Computed values

r2SCAN meta-GGA gives Mo2Si [P-31m] (-1.5% biaxial strain parallel to (0001)) an a of 5.776 Å, a unit-cell parameter c of 5.433 Å, a ρ of 6.982 g cm⁻³, a mean distance to the closest neighbouring atom of 2.411 Å, a shortest Si–neighbor distance in the first coordination shell of 2.461 Å and a distance from Si to its farthest first-shell neighbor of 2.475 Å.
mTASK gives Bi2Ge2Se7 [C2/m] an onset energy of strong light absorption (abs. coeff. 10/μm) of 1.218 eV, a reflectivity R(λ = 589 nm) of 32.94 %, a refractive index n (λ = 589 nm) of 3.325, an extinction coefficient at 589 nm of 1.062, a refractive index n (λ = 193 nm) of 1.305 and an extinction coefficient at 193 nm of 1.520.